First-principles data

V_O near the interface of SiO2 on Si0.5Ge0.5(001), Si0.5Ge0.5 lattice-matched in plane to Si, 0.3 Å into the Si0.5Ge0.5 from interface 1, at a site bonded to 2 Si, Fermi level at the VBM of Si0.5Ge0.5, against O2 molecules / HSE06 (remark: one site in one model; not checked against measurements) / formation energy (charge 0) 5.01 eV
nitrogen incorporated in place of oxygen in an amorphous InGaZnO4 network quenched at 3 kelvin per picosecond, averaged over sites, Fermi level at E_C, chemical potentials from ½N2 and ½O2 / HISS (remark: a learned potential made the glass; not checked against measurements, and a related check on crystals missed) / formation energy (charge +1) 6.28 eV / formation energy (charge -1) 3.55 eV
Ru(CO)* on Ru(0001) / RPBE//rev-vdW-DF2 (remark: the same calculation in rev-vdW-DF2 missed its lab check) / formation energy (against Ru(s), CH4(g), H2O(g) and H2(g)) 2.52 eV
oxygen interstitial (O_i) in a-In-Ga-Zn-O with In:Ga:Zn = 5:1:3, at a site where it rests at charge 0 as a peroxide ion, with O bonded to In at 2.17 Å, In at 2.21 Å, and O bonded to Zn at 2.00 Å, Zn at 2.07 Å, Zn at 2.19 Å, Fermi level at the conduction band minimum, against ½O2 / HISS (remark: a learned potential made the glass; not checked against measurements, and a related check on crystals missed; one site in one model) / formation energy (charge 0) 0.83 eV / formation energy (charge -2) -1.87 eV
N on O's site in amorphous In-Ga-Zn oxide (In:Ga:Zn = 1:1:2), at an O site originally bonded to In at 2.04 Å, Zn at 2.07 Å, Zn at 2.10 Å, In at 2.17 Å, Fermi level at the conduction band minimum, against ½N2 and ½O2 / HSE06 (remark: a learned potential made the glass; not checked against measurements, and a related check on crystals missed; a single hole may be bound too weakly; one site in one model) / formation energy (charge 0) 4.61 eV
Ni(CH3CH(CH3)NCHCHNC(CH3)CH3)(iPr-dad) adsorbed on Ni(111), iPr-dad: 1,4-diisopropyl-1,4-diazabutadiene / rev-vdW-DF2 (remark: this method missed its lab check) / formation energy (against Ni(s), CH4(g), NH3(g) and H2(g)) 12.81 eV
OH adsorbate on a tetragonal MoSi2(112) slab with Si termination and a pre-existing O adlayer of 14.5 atoms nm⁻², A = 1.24 nm² / optB88-vdW//rev-vdW-DF2 (remark: the same calculation in rev-vdW-DF2 missed its lab check on clean surfaces; the surface itself rearranges; the layer rearranges into a lower form than its reference; the layer has a lower arrangement that the search missed; may include a further rebuilding of the surface) / formation energy (against H2O(g) and H2(g)) -1.18 eV / change in adsorption energy from the clean surface (positive if weaker) 0.22 eV
Ti(NH3)CpCl3 adsorbed on N/Ti-terminated TiN(100) / rev-vdW-DF2 (remark: this method missed its lab check) / formation energy (against Ti(s), CH4(g), HCl(g), NH3(g) and H2(g)) -1.68 eV
Al(hfac) adsorbed on Ir(111), hfac: hexafluoroacetylacetonate / r2SCAN+rVV10//rev-vdW-DF2 (remark: the same calculation in rev-vdW-DF2 missed its lab check) / formation energy (against Al(s), H2O(g), CH4(g), HF(g) and H2(g)) 6.20 eV
CH3N(CH3)CH2CHN(CH2)CH3 adsorbate on the Al/Co-terminated CoAl(110) facet / RPBE//rev-vdW-DF2 (remark: the same calculation in rev-vdW-DF2 missed its lab check) / formation energy (against CH4(g), NH3(g) and H2(g)) 7.97 eV
adsorbed O atom on Rh(111) / rev-vdW-DF2 (remark: this method missed its lab check) / formation energy (against H2O(g) and H2(g)) 0.21 eV
COOH adsorbed on C49 TiSi2(021) with Si termination (a < c < b setting) / RPBE//rev-vdW-DF2 (remark: the same calculation in rev-vdW-DF2 missed its lab check) / formation energy (against H2O(g), CH4(g) and H2(g)) 1.87 eV
O interstitial near the amorphous Al2O3/amorphous InGa3Zn2O8 interface, 6.4 Å into the amorphous InGa3Zn2O8 from interface 2, bonded to 1 O at charge +2, bonded to 1 Ga + 2 In + 1 Zn at charge -2, Fermi level at the VBM of amorphous InGa3Zn2O8, against O2 molecules / HSE06 (remark: one site in one model; the defect moves or rebonds away from this site; not checked against measurements) / formation energy (charge 0) 0.91 eV / formation energy (charge -1) 3.14 eV / formation energy (charge -2) 4.17 eV
F occupying the oxygen site in a-Ga2O3, O site, pre-defect bonds to Ga of 1.81/1.87/1.92 Å, E_F = E_C, vs. ½F2 and ½O2 / HSE06 (relaxed in HSE06) (remark: a learned potential made the glass; not checked against measurements; one site in one model) / formation energy (charge +1) 0.53 eV
Al(N(CH3)2) adsorbed on Al-terminated RuAl(100) / rev-vdW-DF2 (remark: this method missed its lab check) / formation energy (against Al(s), CH4(g), NH3(g) and H2(g)) 1.18 eV
N_O in amorphous In-Ga-Zn-O (In:Ga:Zn = 1:4:1), O site with nearest neighbors before doping at 1.96 and 1.98 Å (Zn), 2.02 Å (Ga) and 2.17 Å (In), E_C − E_F = 0, energies referred to ½N2 and ½O2 / r2SCAN (remark: a learned potential made the glass; not checked against measurements, and a related check on crystals missed; one site in one model) / formation energy (charge -1) 3.81 eV